Crystal; System; Method; Remark; Result
the reaction CCH2CHCH(O)CHC* → CHCH(O)CHC* + CH2C* on Ru(0001); -; harmonic transition-state theory on r²SCAN+rVV10//rev-vdW-DF2; the same calculation in rev-vdW-DF2 missed its lab check on barriers; "log10 k_f(200 °C) in s⁻¹ 6.6; log10 k_f(300 °C) in s⁻¹ 7.8; log10 k_f(400 °C) in s⁻¹ 8.6; log10 k_b (s⁻¹ per site, unit coverages) at 300 °C 5.6"
breakdown of Zn(C2H5)2* into Zn(C2H5)* and C2H5* on an Rh(111) surface carrying a preadsorbed Cl layer of 6.0 atoms per nm²; 1.01 nm² cell; harmonic transition-state theory on RPBE//rev-vdW-DF2; "may be too fast, as any rise to the separated fragments isn't counted; the reactant is unbound in this method, so this means little"; "log10 k_f(200 °C) in s⁻¹ 11.3; log10 k_f(300 °C) in s⁻¹ 11.6; log10 k_f(400 °C) in s⁻¹ 11.8"
the reaction CHNH* → CNH* + H* on Si-terminated TaSi2(10-12); -; harmonic transition-state theory on optB88-vdW//rev-vdW-DF2; "the same calculation in rev-vdW-DF2 missed its lab check on barriers; the surface itself rearranges"; "log10 k_f(200 °C) in s⁻¹ 3.0; log10 k_f(300 °C) in s⁻¹ 4.9; log10 k_f(400 °C) in s⁻¹ 6.2; log10 k_b (s⁻¹ per site, unit coverages) at 300 °C 4.6"
the reaction COH* → OH* + C* on Co/Si-terminated CoSi(100); -; harmonic transition-state theory on r²SCAN+rVV10//rev-vdW-DF2; "the same calculation in rev-vdW-DF2 missed its lab check on barriers; the slab's lower magnetic state isn't used"; "log10 k_f(200 °C) in s⁻¹ 2.4; log10 k_f(300 °C) in s⁻¹ 4.2; log10 k_f(400 °C) in s⁻¹ 5.5"
the reaction SiI2N(C(CH3)(NCH3))(CH3)* → Me-amd* + SiI2* on Ni/Si-terminated NiSi(111); Me-amd: N,N'-dimethylacetamidinate; harmonic transition-state theory on RPBE//rev-vdW-DF2; only an estimate, as no saddle converged; "log10 k_f(200 °C) in s⁻¹ 7.4; log10 k_f(300 °C) in s⁻¹ 8.4; log10 k_f(400 °C) in s⁻¹ 9.0"
the reaction HCO* → CH* + O* on Al/Co-terminated CoAl(110); -; harmonic transition-state theory on rev-vdW-DF2; this method missed its lab check on barriers; "log10 k_f(200 °C) in s⁻¹ 8.3; log10 k_f(300 °C) in s⁻¹ 9.1; log10 k_f(400 °C) in s⁻¹ 9.7; log10 k_b (s⁻¹ per site, unit coverages) at 300 °C 2.2"
reaction Al(C2H5)2(Cp)* → Al(C2H5)2* + (Cp)* on Al/Rh-terminated RhAl(110); -; harmonic transition-state theory on optB88-vdW//rev-vdW-DF2; the same calculation in rev-vdW-DF2 missed its lab check on barriers; "log10 k_f(200 °C) in s⁻¹ 8.5; log10 k_f(300 °C) in s⁻¹ 9.6; log10 k_f(400 °C) in s⁻¹ 10.3; log10 k_b (s⁻¹ per site, unit coverages) at 300 °C 8.0; log₁₀ of the surface reaction probability per collision from the gas phase at 300 °C 0.0"
*CH3CCHCCH3 → *CH3CCHCCH2 + *H on the Al/Ir-terminated IrAl(110) facet; -; harmonic transition-state theory on r²SCAN+rVV10//rev-vdW-DF2; the same calculation in rev-vdW-DF2 missed its lab check on barriers; "log10 k_f(200 °C) in s⁻¹ 1.6; log10 k_f(300 °C) in s⁻¹ 3.5; log10 k_f(400 °C) in s⁻¹ 4.8; log10 k_b (s⁻¹ per site, unit coverages) at 300 °C 4.8"